DFT results

r2SCAN+rVV10 gives a free-standing fluorite-type CeO2 (Fm-3m) nanosheet with (110) faces and 8 cation layers (surface loading of 2 H2O for every 42 Å² of each face) (remark: not checked against measurements) an energy relative to the bulk cubic (fluorite, Fm-3m) phase and free H2O at 0 K of 176.2 meV per cation.